DFT results

hybrid DFT (HSE06) predicts that N migration by the interstitial mechanism in zinc-blende GaAs (F-43m) (path: the lowest for long-range travel, charge 0) has a migration barrier of 1.26 eV.
rev-vdW-DF2 gives Ni(iPr-dad)2 adsorbed on Ni-terminated δ-Ni2Si(100) (axes b < a < c) (iPr-dad: 1,4-diisopropyl-1,4-diazabutadiene) a C-H bond length within the adsorbate of 1.15 Å.
DFT (r2SCAN) predicts that a Sn-on-Si substitution in hafnon (HfSiO<sub>4</sub>) (remark: this charge state isn't settled) has a distance from the Sn atom to its nearest neighbour, O (charge +1) of 1.85 Å and a displacement of the Sn atom from the lattice site (charge +1) of 0.34 Å.
optB88-vdW//rev-vdW-DF2 gives H* + Ta(C<sub>2</sub>H<sub>5</sub>)I<sub>4</sub>* → C<sub>2</sub>H<sub>6</sub>* + TaI<sub>4</sub>* on Al-terminated Al<sub>3</sub>Ta(110) (remark: this method puts whole depositions too far uphill) a reaction energy (each species adsorbed separately) of -1.61 eV.
HSE06 + Boltzmann transport with a constant relaxation time gives SrGaSn (P63/mmc) (r2SCAN structure) (remark: the same calculation in r2SCAN missed its lab check on Hall coefficients for a constant mean free path; so anisotropic that a polycrystal's value can lie far from the mean) an ordinary weak-field Hall coefficient at 295 K (negative if electron-like) (field along a) of -8.41 ×10⁻¹⁰ m³/C, an ordinary weak-field Hall coefficient at 295 K (negative if electron-like) (field along c) of 3.49 ×10⁻¹⁰ m³/C and an ordinary weak-field Hall coefficient at 295 K (negative if electron-like) (averaged over directions) of -4.45 ×10⁻¹⁰ m³/C.
RPBE-D3//r2SCAN+rVV10 predicts that Zr(NMe2)4 adsorbed on bare Ge(100), with buckled dimers (p(2×2)) (molecular adsorbate, areal density 0.78 nm⁻²) (remark: the same calculation in r2SCAN+rVV10 missed its lab check) has an adsorption energy (negative if bound) of -2.10 eV.
LDA + Landauer transport predicts that the hcp Ru(0001) / 7.2 F atoms per nm² / CsCl-type RuAl(110) junction (listed bottom to top, 15:8 surface-cell match, strain ≤ 2%, close-packed rows parallel) (remark: the same calculation in r2SCAN missed its lab check on sharp joins of pure metals; an idealized interface; its magnetic state is unsure; a lower structure may exist) has a specific resistance of one spin channel alone (spin up) of 3.73 fΩ m² and a specific resistance of one spin channel alone (spin down) of 3.73 fΩ m².
PBEsol + non-self-consistent spin-orbit coupling on rescaled r2SCAN geometries gives a free-standing 0.42 nm thick (101) film of IrSi (Pnma) (6 atomic layers, both faces Ir-terminated and cut 0.21 Å above the next Si layer, 300 K, current along [10-1]) (remark: not checked against measurements; partly reconstructed from the ideal cut) a ballistic conductance per width of 1.97 G₀/nm, a ballistic conductance per cross-sectional area of 0.369 ×10¹⁵ S/m², a ratio to the bulk's ballistic conductance per area of 1.41 and a ratio to the bulk's conductivity (at the same constant relaxation time) of 1.66.
HSE06 on r2SCAN geometries predicts that an O atom (bonded to 3 In and 1 Zn; 3.23 Å from the defect) at an O vacancy (charge 0; the missing O was bonded to 1 In and 3 Zn; nearest metals Zn at 1.5 Å, Zn at 1.6 Å, In at 2.0 Å, Zn at 3.1 Å and Ga at 3.6 Å) in amorphous In-Ga-Zn oxide (In:Ga:Zn = 2:1:2) (remark: such values missed their lab check; a learned potential made the glass) has a quadrupole coupling C_Q of ¹⁷O of -1.83 MHz.
optB88-vdW//rev-vdW-DF2 predicts that the reaction RuCl2(CO)3(g) + H2(g) → Ru(s) + 3 CO(g) + 2 HCl(g) (remark: this method missed its lab check, putting depositions too far uphill) has an electronic reaction energy of 2.29 eV, a reaction free energy with each gas at 1 bar (200 °C) of 0.13 eV, a reaction free energy with each gas at 1 bar (300 °C) of -0.29 eV and a reaction free energy with each gas at 1 bar (400 °C) of -0.69 eV.
r2SCAN+rVV10 gives one CH4 molecule in P-doped silica glass (PSG, atomic P/Si = 1/8, Si<sub>32</sub>P<sub>4</sub>O<sub>74</sub> supercell) (at rest in the deepest energy well of a single cell, centered 3.19 Å from the closest atom of the undisturbed matrix, with a closest contact of 2.63 Å between H and O) (remark: the glass is a bond-switching model) a harmonic wavenumber of the guest with the glass held still (13th highest mode) of 80 cm-1.
HISS + one-dimensional multiphonon theory with HSE06 coupling gives an Ir-on-In substitution in InP (spin magnetic moments of 1 and 2 μB in charge states +1 and 0, respectively) (remark: the spin is unsure; from an extrapolated curve; other routes probably dominate; such values missed their lab check badly, and real capture can be far faster) a direct multiphonon capture cross-section at 300 K (hole capture at charge 0) of 6.4e-19 cm².
rev-vdW-DF2 predicts that CCO(ads) → C2(ads) + O(ads) on the Ir(111) surface has a C-O distance in the transition state (breaking bond) of 1.88 Å, a magnitude of the transition state's imaginary frequency (rigid slab) of 459 cm-1, a net Bader charge on the adsorbate in the transition state of -1.16 e and a zero-point correction to the forward barrier of -0.10 eV.
RPBE gives the vacancy-mediated Si self-diffusion jump in LuSi (#63) (4.13 Å hop along (-1, 0, 0) in fractional coordinates) (remark: not checked against measurements) an energy barrier of 3.88 eV.
r2SCAN on r2SCAN+rVV10 geometries predicts that the reaction Si-O + H2 → Si-H + H-O of one molecule with one Si-O bond in SiO<sub>2</sub> (amorphous) (at the bond giving the lowest saddle point located) (remark: barely checked against measurements; a learned potential made the glass; probably about 0.2 eV too low, to judge by coupled cluster on molecules) has an activation barrier (from the molecule's lowest state beside the bond) of 1.88 eV.
DFT (r2SCAN) predicts that Ni2Ta9S6 (P-62m) (r2SCAN structure) has a product ρλ of resistivity and mean free path (constant mean free path, along a) of 139 ×10⁻¹⁶ Ω m², a product ρλ of resistivity and mean free path (constant mean free path, along c) of 23.5 ×10⁻¹⁶ Ω m² and a product ρλ of resistivity and mean free path (constant mean free path, from the conductivity's mean over directions) of 52.8 ×10⁻¹⁶ Ω m².